First-principles data

1. Cr₁₀MnCu [C2/m]: r2SCAN meta-GGA (remark: doubtful) E_f 0.08 eV/atom
2. MgCdZn₂S₄ [Amm2]: HSE06 hybrid DFT computed bandgap 3.04 eV
3. PtMnTe₄ [P2/m]: r2SCAN+rVV10 (remark: not the ground state) unit-cell edge length a 5.563 Å, b 4.008 Å, c-axis lattice parameter 6.942 Å, ρ_calc 8.156 g/cc, mean distance to the closest neighbouring atom 2.705 Å, interaxial angle β in the conventional cell 90.10 degrees
4. ZnPb₃S₄ [C2/m]: DD-r2SCANH computed bandgap 1.38 eV
5. Ge2SiC [R3m]: DFT (PBEsol) (remark: doubtful: it relaxed to a cell whose proportions differ from the given one's by over 8%) near-Fermi-level density of states (DOS, window half-width ≈ 0.4 eV) 0.145 states/eV per atom
6. Zr₆AlGa₂N₃ [C2/m]: SevenNet-0 (machine-learned potential) S-wave velocity of the polycrystalline material 2.555 km s⁻¹, Debye temperature ΘD from the average sound velocity 335.9 K
7. HfTi₂Sn [Pmmm]: DFT (PBEsol) near-Fermi-level density of states (DOS, window half-width ≈ 0.2 eV) 1.103 states/eV per atom, mean carrier speed at the Fermi energy 2.656 10⁵ m/s, G_Hill 57.31 GPa, aggregate Young's modulus Y (VRH) 147.8 GPa, intraband plasma frequency ωp (isotropic average) 3.884 eV, ⟨ρλ⟩ (orientational average) 11.05 10⁻¹⁶ Ω m²
8. Ba3HfTiSnO9 [P3m1]: r2SCAN meta-GGA unit-cell edge length a 5.795 Å, c-axis lattice parameter 7.103 Å, ρ_calc 7.242 g/cc, mean distance to the closest neighbouring atom 2.192 Å
9. AgCuZnSiSe₄ [I-4], +0.5% isotropic strain within the (100) plane: DFT (PBEsol) strain energy 0.240 meV atom⁻¹, mean in-plane stress σ∥ (positive = tensile) 0.347 GPa
10. ScInSe₂ [P6₃/mmc], -2% isotropic strain within the (0001) plane: HSE06 hybrid DFT unit-cell edge length a 3.827 Å, c-axis lattice parameter 15.61 Å, ρ_calc 5.330 g/cc, mean distance to the closest neighbouring atom 2.831 Å, distance from scandium to the closest atom in its first coordination shell 2.700 Å, longest Sc–neighbour distance in the first coordination sphere 2.700 Å
11. TaPt₂Ag [P4/mmm], with the lattice vectors of HfPt₂Ag: DFT-LDA near-Fermi-level density of states (DOS, window half-width ≈ 0.2 eV) 0.667 states/eV per atom, mean carrier speed at the Fermi energy 3.968 10⁵ m/s
12. InGa₃AlN₅ [R3m], +1.6% (0001) biaxial strain, out-of-plane dimension fixed: HSE06 hybrid DFT computed bandgap 1.91 eV